DFT results

At the r2SCAN meta-GGA level, La5SiTe4 in I4/m shows a minimum plasma frequency over polarization directions of 3.61 eV, a principal plasma energy ratio ħω_p,mid/ħω_p,max of 0.89, a flat-surface absorptance averaged over the solar spectrum of 63 %, a luminous transmittance in daylight (10 nm film) of 58 %, a −Re(ε)/Im(ε) at a wavelength of 633 nm of 0.00 and a reflectivity at 633 nm of 25 %.
According to r2SCAN meta-GGA, Ta3TiC4 in Pm-3m (wavelength: 1240, thickness: 10) has a minimum plasma frequency over polarization directions of 7.29 eV, a principal plasma energy ratio ħω_p,mid/ħω_p,max of 1, a reflectivity at 1240 nm of 91 %, a −Re(ε)/Im(ε) at a wavelength of 1240 nm of 2.98, a CIELAB L* of 69 and an a* value of 9.
According to DFT (PBEsol), C15b Ni4MgY (wavelength: 800, thickness: 10) has a minimum plasma frequency over polarization directions of 3.54 eV, a principal plasma energy ratio ħω_p,mid/ħω_p,max of 1, a reflectivity at 800 nm of 68 %, a −Re(ε)/Im(ε) at a wavelength of 800 nm of 0.36, a CIELAB L* of 81 and an a* value of 2.
According to r2SCAN meta-GGA, Bi12ScO20 in I23 has a minimum plasma frequency over polarization directions of 1.17 eV, a principal plasma energy ratio ħω_p,mid/ħω_p,max of 1, a flat-surface absorptance averaged over the solar spectrum of 83 %, a luminous transmittance in daylight (10 nm film) of 90 %, a −Re(ε)/Im(ε) at a wavelength of 633 nm of 0.00 and a reflectivity at 633 nm of 17 %.
At the r2SCAN meta-GGA level, Ta4GaTe4Se4 in F-43m shows a minimum plasma frequency over polarization directions of 0.53 eV, a principal plasma energy ratio ħω_p,mid/ħω_p,max of 1, a flat-surface absorptance averaged over the solar spectrum of 66 %, a luminous transmittance in daylight (200 nm film) of 1 %, a −Re(ε)/Im(ε) at a wavelength of 555 nm of 0.00 and a reflectivity at 555 nm of 31 %.
According to DFT (PBEsol), Al3Sc7 in Immm (wavelength: 800, thickness: 10) has a minimum plasma frequency over polarization directions of 1.62 eV, a principal plasma energy ratio ħω_p,mid/ħω_p,max of 0.79, a reflectivity at 800 nm of 62 %, a −Re(ε)/Im(ε) at a wavelength of 800 nm of 0.321, a CIELAB L* of 76 and an a* value of 3.
According to r2SCAN meta-GGA, Cu2MnS3 in Fdd2 has a minimum plasma frequency over polarization directions of 3.75 eV, a principal plasma energy ratio ħω_p,mid/ħω_p,max of 1, a flat-surface absorptance averaged over the solar spectrum of 52 %, a luminous transmittance in daylight (10 nm film) of 74 %, a −Re(ε)/Im(ε) at a wavelength of 633 nm of 0.00 and a reflectivity at 633 nm of 7 %.
According to r2SCAN meta-GGA, Pb2HgSb2 in R-3m (wavelength: 633, thickness: 10) has a minimum plasma frequency over polarization directions of 7.37 eV, a principal plasma energy ratio ħω_p,mid/ħω_p,max of 0.95, a reflectivity at 633 nm of 75 %, a −Re(ε)/Im(ε) at a wavelength of 633 nm of 1.15, a CIELAB L* of 88 and an a* value of 2.